Relaxed structures from a DFT study of Ge on Si's site next to Ge on Si's site in Si3N4 (P63/m)

They can include metastable forms, forms that only their symmetry keeps from distorting, and reference structures, such as a clean host or a free molecule. Many lattices were held, and may come from another functional. Learned potentials proposed many of the starting structures, and made any amorphous part.

A supercell with the defect (2 Ge, 96 N and 70 Si atoms, charge -2), relaxed in r2SCAN:
168
Lattice="0 -13.173 0 11.4082 -6.5865 0 -3.8027 6.5865 11.6245" pbc="T T T"
Ge 2.413 -14.296 0.612
N 8.642 -15.382 0.738
Si 5.422 -14.694 0.709
Si 10.016 -14.337 0.735
N 5.192 -12.964 0.724
N 8.967 -11.224 0.728
Si -0.207 -10.483 0.731
Si 7.392 -10.502 0.728
N -0.005 -8.769 0.726
N 7.608 -8.789 0.748
N 4.824 -8.731 0.74
Si 1.592 -8.109 0.735
Si 9.2 -8.117 0.725
Si 6.24 -7.739 0.737
N 1.405 -6.393 0.738
N 9.031 -6.387 0.725
N 5.187 -4.642 0.724
Si 3.6 -3.929 0.705
N 0.961 -2.254 0.703
N 3.865 -2.234 0.742
N 1.407 -11.084 0.757
N 10.397 -17.587 2.184
Si 7.822 -15.854 2.187
N 6.25 -15.13 2.182
N 9.982 -13.387 2.185
N 2.368 -13.332 2.22
Si 5.173 -12.016 2.176
Si 9.81 -11.665 2.179
Si 2.208 -11.62 2.194
N 3.809 -10.958 2.19
N 6.58 -10.997 2.18
Si 4.015 -9.245 2.185
N 10.026 -8.565 2.185
N 2.433 -8.542 2.192
N 6.211 -6.792 2.192
Si 1.382 -5.435 2.181
Si 8.994 -5.434 2.177
Si 6.016 -5.068 2.177
N -0.009 -4.407 2.195
N 2.787 -4.42 2.174
N 7.61 -4.397 2.184
Si 0.203 -2.69 2.173
N 8.629 -15.361 3.64
Si 5.395 -14.691 3.624
N 5.214 -12.964 3.632
N 8.974 -11.203 3.623
Si -0.214 -10.489 3.645
Si 7.393 -10.501 3.631
N -0.005 -8.773 3.63
N 4.82 -8.754 3.64
N 7.604 -8.783 3.643
Si 1.588 -8.102 3.644
Si 9.198 -8.105 3.633
Si 6.225 -7.741 3.641
N 1.406 -6.38 3.638
N 9.018 -6.38 3.631
N 5.175 -4.612 3.628
Si 3.586 -3.904 3.621
N 1.019 -2.18 3.624
N 3.798 -2.186 3.627
Si 2.413 -1.14 3.624
Si 10.018 -14.323 3.653
N 1.376 -11.172 3.652
Si 5.181 -12.018 5.086
Si 2.202 -11.644 5.099
N 3.8 -10.977 5.085
N 6.584 -10.997 5.084
Si 4.004 -9.259 5.09
N 2.424 -8.549 5.094
N -1.441 -6.79 5.095
N 6.188 -6.789 5.088
Si 1.376 -5.43 5.09
Si 8.991 -5.429 5.088
Si -1.599 -5.064 5.083
Si 6.011 -5.064 5.082
N -0.002 -4.389 5.078
N 2.78 -4.407 5.077
N 7.602 -4.395 5.076
Si 0.212 -2.674 5.078
Si 7.82 -2.676 5.096
N -1.368 -1.96 5.079
N 6.231 -1.972 5.077
N 2.39 -0.197 5.085
N -1.019 2.18 5.093
N 5.221 -12.971 6.537
N 1.37 -11.193 6.549
N 9.005 -11.078 6.499
Si 7.394 -10.477 6.532
N -0.018 -8.759 6.533
N 4.829 -8.78 6.531
N 7.597 -8.763 6.54
Si 9.199 -8.108 6.533
Si 6.211 -7.742 6.538
N 1.405 -6.371 6.54
N 9.016 -6.39 6.527
N 5.164 -4.63 6.532
Si 3.587 -3.911 6.532
N 1.022 -2.159 6.526
N 3.803 -2.198 6.516
Si 5.395 -1.527 6.532
Si 2.43 -1.152 6.528
N 8.614 -15.382 6.554
Si -0.223 -10.476 6.566
Si 1.579 -8.102 6.56
Si -1.415 -7.715 6.612
N -1.549 -6.673 7.926
Si -1.558 -4.987 7.948
Si 5.186 -12.02 7.994
N 3.803 -10.982 7.984
N 6.599 -10.999 7.988
Si 4.003 -9.261 7.99
N 2.461 -8.517 7.983
N 6.155 -6.815 7.995
Si 1.386 -5.435 8.003
Si 5.992 -5.097 7.987
N 7.584 -4.466 7.955
N 0.039 -4.353 7.977
N 2.788 -4.402 7.984
Si 7.799 -2.763 7.996
Si 0.228 -2.646 7.989
N 6.208 -2.018 7.973
N -1.361 -1.949 7.985
N 2.422 -0.215 7.977
Si -2.405 1.136 7.991
Si 2.204 1.51 8.003
N -1.018 2.147 7.994
Si 7.414 -10.49 9.438
N 4.836 -8.802 9.441
N 7.6 -8.771 9.445
Si 1.536 -8.127 9.448
Si 6.207 -7.76 9.445
Ge -2.866 -6.989 9.405
N 1.449 -6.365 9.444
N 5.165 -4.642 9.443
N -2.341 -4.428 9.426
Si 3.591 -3.917 9.442
N 3.807 -2.205 9.438
N 1.026 -2.137 9.444
Si -2.209 -1.53 9.444
Si 5.404 -1.532 9.436
Si 2.446 -1.146 9.442
N -2.399 0.186 9.443
N 5.17 0.195 9.441
N 1.363 1.868 9.449
N -2.845 4.235 9.443
N 0.083 -8.841 9.46
Si -0.2 2.737 9.45
N -1.551 -6.633 10.828
Si 5.194 -12.024 10.891
N 3.811 -10.986 10.904
N 6.609 -11.008 10.895
Si 4.016 -9.266 10.899
N 2.485 -8.507 10.902
N 6.15 -6.824 10.9
Si 1.383 -5.433 10.884
Si 5.987 -5.109 10.898
Si -1.56 -4.954 10.91
N 7.576 -4.478 10.917
N 2.788 -4.404 10.901
N 0.044 -4.341 10.914
Si 7.78 -2.775 10.876
Si 0.231 -2.635 10.901
N -1.363 -1.95 10.906
N 6.199 -2.017 10.901
N 2.433 -0.221 10.91
Si -2.409 1.132 10.898
Si 2.216 1.501 10.887
N -1.015 2.135 10.902
